Simulation summary

At the GGA-PBEsol level, a neutral Al-on-Ge antisite in Ca3ZnAl3Ge2 [P-62m] (27-atom cell) shows a DOS within ~0.4 eV of EF of 0.322 states/eV per atom. At the r2SCAN+SOC level, Ag substituting for Ru in SrRuIrSi2 [I-4m2, #119] (1 out of 5) shows a DOS within ~0.4 eV of EF of 0.353 states/eV per atom. At the r2SCAN meta-GGA level, neutral antisite In on the Ga sublattice in ordered Hf2In0.5Ga0.5 [P4/mcc, #124] (24-atom simulation cell) shows a DOS within ~0.4 eV of EF of 0.912 states/eV per atom. According to LDA+SOC, Ta4AlB10 [P6/mmm, #191] has a DOS within ~0.4 eV of EF of 0.261 states/eV per atom.